1. Y2BiSb (R-3m): r²SCAN+rVV10 imaginary part of the interband dielectric function at 0.5 eV 3.8, imaginary part of the interband dielectric function at 0.75 eV 0.70, imaginary part of the interband dielectric function at 1 eV 8.4, imaginary part of the interband dielectric function at 1.25 eV 16, imaginary part of the interband dielectric function at 1.5 eV 14, imaginary part of the interband dielectric function at 2 eV 12
2. trigonal Rh2NiSr3O9 (P-3m1): r²SCAN+U C11 260 GPa, C12 112 GPa, C13 109 GPa, C33 266 GPa, C44 74.0 GPa, C14 3.2 GPa